Formula & Symmetry & Method & V/N [Å^3/atom] \\
\hline
BaVO$_3$ & Pm$\bar{3}$m, #221 & r²SCAN & 12.2 \\
Ti$_2$O & Pnnm, #58 & r²SCAN & 12.1 \\
ordered Rb$_{0.5}$K$_{0.5}$S & P$\bar{6}$2m, #189 & r²SCAN+rVV10 & 32.0 \\
RuIrTeO$_6$ & P312, #149 & r²SCAN+rVV10 & 10.8 \\